apatite-type Pb<sub>5</sub>V<sub>3</sub>O<sub>12</sub>Cl | r²SCAN | compression modulus 49 GPa
tetragonal Ti<sub>2</sub>Co intermetallic in I4/mmm | r²SCAN | compression modulus 138 GPa
orthorhombic Zr<sub>3</sub>RhIr<sub>2</sub> intermetallic in Immm | r²SCAN | compression modulus 190 GPa
YZnF5 in C2/c | r²SCAN | compression modulus 97 GPa